* MgMnTeO6 (P312), P = 2 GPa: DFT-LDA (remark: not the ground state) net magnetic moment 0.3 μB/atom
* Pd5Ni7 (Cmmm): hybrid DFT (HSE06) (remark: doubtful: the cell isn't fully relaxed) net magnetic moment 0.7 μB/atom